According to r2SCAN+rVV10, Si3H8 adsorbed on bare Si(100), with buckled dimers (p(2×2)) (1.18 nm² cell) has a change in the surface-normal dipole moment per cell on adsorption, positive if its positive end is on the vacuum side of 0.35 e Å and a zero-point energy (ZPE) contribution to the adsorption energy of 0.00 eV.

According to ωB97M-V/SMD//B3LYP-D4, the second activated complex formed as F⁻ breaks the Si–O bond of Si(OH)3-OSi(OH)F2 (a cluster mimicking SiO2) in aqueous solution (3 further explicit waters, etchant at 1 mol/L, associative path; at this point: Si-O breaks) has a Si-O Wiberg bond order (bond to the leaving group) of 0.21, a charge of the central Si in Knizia's intrinsic atomic orbital scheme of 1.95 e and an IAO-derived partial atomic charge on the O being displaced of -1.06 e.

At the ωB97M-V//ωB97X-D3(BJ) level, the gas-phase dissociation SiH(NMe2)⁺ → Si(NMe2) + H⁺ (remark: not checked against measurements) shows a dissociation energy at 0 K of 8.61 eV.

At the ωB97M-V/SMD//B3LYP-D4 level, the aqueous cleavage of the Si-N bond of Si(NHSiH3)2(NH2)-NH2 (a cluster model of silicon nitride) by F⁻ (3 further explicit waters, etchant at 1 mol/L, associative path) (remark: this method missed its lab check; ωB97M-V's Si-N barriers are far below those from measured etch rates) shows a gas-phase electronic energy term in the Gibbs free energy barrier ΔG‡ at 25 °C of -44.1 kJ mol⁻¹, a continuum solvation correction ΔΔG_solv to the free-energy barrier at 25 °C of 36.3 kJ mol⁻¹, a ZPE contribution to ΔG‡ at 25 °C of 8.2 kJ mol⁻¹, a thermal enthalpy correction to ΔG‡ (excluding ZPE) at 25 °C of -2.7 kJ mol⁻¹ and a −TΔS contribution to ΔG‡ at 25 °C of 61.2 kJ mol⁻¹.

According to r2SCAN+rVV10, a regular Al-O bond near the interface of amorphous Al2O3 on amorphous InGaZn4O7 (1.3 Å into the amorphous Al2O3 from interface 2, total charge 0, reaction: Al-O + H2 → Al-H + H-O) (remark: one path at one site in one model; not checked against measurements) has an IS energy referenced to the separated reactants, neutral site and gas-phase H2 of 0.37 eV and an energy of the final state with respect to the neutral site plus free H2 of 2.40 eV.

At the RPBE//rev-vdW-DF2 level, the reaction CH3C(CH2)CH2* → CH3C(CH)CH2* + H* on Si-terminated Mo3Si(110) shows an energy barrier for the surface reaction from the adsorbed initial state of 1.15 eV.

According to r²SCAN, an O atom (bonded to 2 In and 1 Ga; 3.38 Å from the defect) at interstitial H (charge -1; as a hydroxyl; nearest metals Zn at 2.2 Å, In at 2.4 Å, In at 2.6 Å, Ga at 2.7 Å and Zn at 3.2 Å) in amorphous 4:1:1 indium-gallium-zinc oxide (remark: not checked against measurements; a learned potential made the glass; the structure isn't a minimum in HSE06; metals trap two of the electrons, and in HSE06 such forms are almost never as stable as charge +1; includes a lasting rearrangement of the glass; without the cell's charged background, about 0.2 eV higher per unit of positive charge; with the core hole its sign may differ) has an initial-state chemical shift of the O 1s binding energy from its mean in the defect-free film of -0.13 eV and an initial-state O 1s core-level binding energy shift relative to the same atom in the defect-free structure of 0.05 eV.

According to CCSD(T)//ωB97X-D3(BJ), the gas-phase dissociative ionization e⁻ + SiCl2(SMe2) → SiCl2⁺ + Me2S + 2 e⁻ (remark: not checked against measurements) has an Eth (thermochemical, 0 K) of 10.32 eV.

According to HSE06, Li/Ti co-substituted wurtzite GaN with cation-site fractions of 12.5% Li and 25% Ti (fully relaxed, single Ga30Ti12Li6N48 SQS) (remark: not checked against measurements; functionals disagree widely) has a thickness-mode electromechanical coupling coefficient kt² of 2.4 %.

At the PBE0-D3(BJ)/SMD//B3LYP-D4 level, Si–O bond cleavage in Si(OSiH3)2F-OSiH3 (a cluster model of SiO2) by HF in aqueous solution (associative attack at 1 molar etchant, with 3 more water molecules included explicitly) (remark: this method missed its lab check) shows a Gibbs free energy of association of the separated reactants into the reactant complex at 25 °C of 32.3 kJ mol⁻¹, a G_rel of the Si–F bond-forming, H-transfer transition state TS1 (25 °C, zero at separated reactants) of 43.6 kJ mol⁻¹, a free energy ΔG of the reaction intermediate referenced to infinitely separated reactants (adduct, 25 °C) of 35.4 kJ mol⁻¹, a ΔG‡ of the second TS (Si–O scission with H transfer, 25 °C) measured from the separated reactants of 51.1 kJ mol⁻¹ and a ΔGPC relative to isolated reactants (T = 25 °C) of 31.1 kJ mol⁻¹.

At the PBEsol ΔSCF on r2SCAN+rVV10 geometries level, a surface O atom (bonded to Si, and to Si of the adsorbate; 0.4 Å below the adsorbate-free surface's top heavy atom) beside the adsorbed product of the step O-Si(nPr)Cl2* + H2O → O-Si(nPr)Cl(OH)* + HCl (earlier: Si(nPr)Cl3 binds at O-H and loses Cl as HCl) on α-cristobalite SiO2(101) with 4.9 single silanols per nm² (coverage 0.61 per nm²) (remark: its lab check passed, but had no case like this; the product may have lower forms) shows an O 1s core-level binding energy (CLBE, from the surface's pre-adsorption vacuum level, aligned to one measured peak) of 537.81 eV and a binding energy offset of the oxygen 1s photoemission peak from the substrate's own peak of -0.14 eV.

According to transition-state theory on r2SCAN+rVV10, tetrakis(tert-butoxo)hafnium adsorbed on a full inhibitor layer of ethanol (bound by EtOH → C2H5O* + ½ H2; 5.7 per nm²) on clean (0001) surface of ruthenium (1.57 nm² surface unit cell) (remark: not checked against measurements; with estimated vibrations) has a log10 of the rate constant for non-dissociative desorption in s⁻¹ at 150 °C of 11.8.

According to PBEsol, O diffusion along the Σ3 (112)[1-10] symmetric tilt grain boundary in fcc Rh (remark: the same calculation in r2SCAN missed its lab check) has a sum of migration energy along [1-10] and any defect formation energy of 0.45 eV, a sum of migration energy along [11-1] and any defect formation energy of 1.58 eV, an activation energy difference relative to bulk diffusion, along the easiest direction of -1.03 eV and a difference between grain-boundary and bulk activation energies plus segregation energy (lowest-barrier direction) of -2.16 eV.

According to scalar-relativistic CCSD(T), a two-atom system of uncharged Br and Os in free space (lowest state found, E(AB) − E(A) − E(B)) (remark: not checked against measurements) has an E_int at R = 0.5 Å of 3138.0 eV, an E_int at R = 0.6 Å of 1639.7 eV, an E_int at R = 0.7 Å of 922.5 eV, an E_int at R = 0.8 Å of 552.3 eV, an E_int at R = 0.9 Å of 341.9 eV and an E_int at R = 1 Å of 214.6 eV.

At the HSE06 ΔSCF on r2SCAN geometries level, a Zn atom (neighbours O at 1.82, 1.89 and 1.95 Å; nearest metal Ga at 2.66 Å; 2.43 Å from the defect) at an O vacancy (charge +2; the missing O was bonded to 4 Zn; nearest metals Zn at 2.4 Å, Zn at 2.5 Å, Zn at 2.5 Å, Zn at 2.7 Å and Zn at 3.6 Å) in a-Ga-Zn-O (cation ratio Ga:Zn = 1:5) (remark: not checked against measurements; a learned potential made the glass; without the cell's charged background, about 0.2 eV higher per unit of positive charge) shows a Zn 2p BE shift vs. mean Zn BE of the defect-free film of 1.28 eV.

At the r2SCAN with HSE06 band edges level, the Mo interstitial in cubic Y2O3 (under the most favourable growth conditions for the dopant, Δμ_Mo = 0 eV relative to the elemental phase) (remark: a lower state may be missing; not checked against measurements) shows a formation energy at the VBM for charge state +2 of -2.12 eV, a formation energy at the VBM for charge state +1 of 1.03 eV and a formation energy at the VBM for charge state 0 of 5.20 eV.

At the ωB97X-D3(BJ) level, gaseous LuBr3⁻ (doublet, anion of: lutetium tribromide) shows a Hirshfeld charge q(Lu) of 0.13 e, a charge on each bromine atom by Hirshfeld partitioning of -0.38 e, a Hirshfeld spin density on Lu of 0.90 and a Hirshfeld ρs per Br atom of 0.03.

According to r2SCAN+rVV10, the SrVO3(001)/Pca2_1-Hf0.5Zr0.5O2(001)/SrVO3(001) heterostructure in short circuit with SrO electrode termination at both interfaces (8 cation planes thick, ordered alloy, cubic perovskite SrVO3 strained to fit the film, abrupt single-domain model, polarization counted from cubic fluorite) (remark: not checked against measurements) has a mean out-of-plane polar cation–anion off-centring in the bulk material of 0.29 Å.

At the r²SCAN level, As on Si's site next to a vacancy of C in 4H-SiC [P63mc] (on the hexagonal site of C and the hexagonal site of Si, net spin 0 μB at charge +1 and 1 μB at charge 0) shows a total mass-weighted distortion ΔQ (+1/0) of 1.82 amu^½ Å and a maximum atomic displacement between charge states +1 and 0 of 0.20 Å.

At the harmonic transition-state theory on RPBE//rev-vdW-DF2 level, CCHCHCHCHC_ads → CCHCHCCHC_ads + H_ads on silicon-terminated TiSi2(111) with the C54 structure (remark: the surface itself rearranges; the barrier may be far too high, as the path may not begin at the reactant's lowest pose) shows a log10 of the forward rate coefficient in s⁻¹ at 200 °C of -2.3, a log10 of the forward rate coefficient in s⁻¹ at 300 °C of 0.4, a log10 of the forward rate coefficient in s⁻¹ at 400 °C of 2.2 and a log10 kb (s⁻¹ per site, unit coverages) at 300 °C of 2.1.

According to r²SCAN, an O atom (bonded to 2 In and 1 Ga at 1.85 to 2.15 Å) in amorphous 10:1:1 indium-gallium-zinc oxide (quenched sample no. 4, free of defects) (remark: such values missed their lab check; a learned potential made the glass) has a ¹⁷O quadrupole coupling C_Q (eQV_zz/h) of 4.61 MHz and a quadrupolar asymmetry parameter ηQ of 0.70.

At the r2SCAN with half a core hole level, an O atom (neighbours Zn at 1.98 Å (which has 4 O), Zn at 2.03 Å (4 O), In at 2.15 Å (5 O), In at 2.28 Å (4 O); 2.82 Å from the defect) at an O vacancy (charge 0; the missing O was bonded to 2 In and 2 Zn; nearest metals In at 2.1 Å, Zn at 2.1 Å, Zn at 2.6 Å, In at 3.2 Å and In at 3.5 Å) in amorphous 4:2:3 indium-gallium-zinc oxide (1 eV broadening, energies calibrated against the measured ZnO peak) (remark: such values missed their lab check; a learned potential made the glass; it may ionize in a larger cell; includes a lasting rearrangement of the glass) shows a X-ray absorption onset E_onset at the O K edge (0.25 Mb criterion) of 530.58 eV, a center of mass of the O K-edge XAS spectrum between 528 and 548 eV of 538.20 eV, a X-ray absorption peak energy Ep (O K edge, 1st of 2 peaks) of 534.9 eV and an O K-edge absorption peak energy (2nd of 2 peaks) of 538.2 eV.

According to r²SCAN, Ag on Si's site in β-Si3N4 [P63/m] (net spin 4 μB at charge +1 and 3 μB at charge 0) (remark: the spin is unsure; one charge would lose its carrier to a band; such energies were too low in their lab check) has an Eem for electron capture at q = +1 (vertical, if radiative) of 4.88 eV and a vertical photoionization energy for hole emission from charge state +1 of 0.11 eV.

At the r²SCAN level, an O vacancy holding one H in amorphous InGaZnO4 of low density (4.75 g/cm³) (mean over sites, Fermi level at the conduction band minimum, against ½O2 and ½H2) (remark: a learned potential made the glass; not checked against measurements; some of its traps are shallow in r2SCAN, and may ionise in a larger cell) shows an E_form, charge state -1 of 4.30 eV.